First-principles data

When Sc8Pd4AgHgIn2 (P2/m) is calculated with SevenNet-l3i5 (machine-learned potential), the ΔH$_f$ is -0.6 eV per atom.
We ran HSE06 on a (11$\bar{2}$0)-oriented Li$_2$MgZnN$_2$ surface (R3m, rhombohedral) (3.5 Å thick film) and found that its E$_{vac}$ − E$_{CBM}$ is 2.0 eV.
When Co substituting for Cu in Cu3AsS4 (P-43m) (1 in 12) is calculated with SevenNet-l3i5 (machine-learned potential), the substitutional energy is -0.1 eV.
When LiZnCl3 (C2/m) is calculated with HSE06+D3(BJ), the calculated width of the largest electronic gap close to E$_F$ is 5.924 eV and the calculated electronic gap between occupied and empty levels is 5.924 eV.
We ran r²SCAN on Cl substituting for Se in AgInSe2 (R-3m) (1 in 26) and found that its electronic density of states near the Fermi level (within about 0.4 eV) is 0.177 states/eV per atom.
When SbSe$_2$ (C2/m, monoclinic) is calculated with r2SCAN+D3(BJ), the volume per atom is 27 Å³/atom.
When a neutral O interstitial in Ru4Rh5 (I4/mmm) (27-atom cell, Rh-rich) is calculated with MACE-MPA-0 (machine-learned potential), the E$_f$ is 1.5 eV.
When Ga replacing Al (Ga$_{Al}$) in Co$_2$AlGe (Fm$\bar{3}$m, cubic) (substitution level 1/8) is calculated with BLYP (remark: doubtful: it includes the strain energy of another functional's geometry), the substitutional energy is 1.1 eV.
We ran r2SCAN+D3(BJ)-ATM on a (100)-oriented YZn$_2$Ga$_2$ surface (I4/mmm, tetragonal) (6.1 Å thick film) and found that its vacuum work function is 4.3 eV.
We ran PBEsol on Y replacing Sc (Y$_{Sc}$) (site 1 of 3) in Sc$_5$ZrRh$_4$ (P4/mmm, tetragonal) (substitution level 1/20) and found that its substitutional energy is 0.6 eV.
We ran r2SCAN+rVV10 on a neutral vacant Ba site (Va$_{Ba}$) in BaHfS$_3$ (R$\bar{3}$c, rhombohedral) (30-site supercell, all Δμ = 0 relative to the elemental phases) and found that its E$_f$ is 8.3 eV.
We ran HISS on a neutral Zn-on-Fe antisite defect (Zn$_{Fe}$) (14-fold site) in Fe$_8$Zn (I4/mmm, tetragonal) (cell size N$_{atoms}$ = 27) and found that its electronic density of states near the Fermi level (within about 0.4 eV) is 0.287 states/eV per atom, its spin polarization near the Fermi level is -39.73 %, its total spin magnetic moment of the cell is 63.17 μ_B and its maximum local spin moment is 3.000 μ_B.